Computed values

According to DFT (LDA), WMo2NiB3 in Cmcm has a density of 11.12 g/cm³, an energy above competing phases of 1 meV/atom and a states at Fermi level of 0.34 per eV per atom.
According to r2SCAN, with independent particles, Sc3HfN4 in Cmmm has a film's extinction coefficient k at 365 nm of 0.85 and a film's refractive index n at 365 nm of 2.79.
According to r2SCAN, from the optical spectrum, Sr2Rh12Bi7 in P-6 has a plasma energy of the free electrons of 1.58 eV.
At the DFT-r2SCAN level, ilmenite LiNbO3 shows a density of 4.41 g/cm³, an energy above competing phases of 31 meV/atom and a cohesive energy of 6.07 eV/atom. In experiments on LiNbO3 (R3c), the density is 4700 kg/m³ (single crystal, trigonal 3m).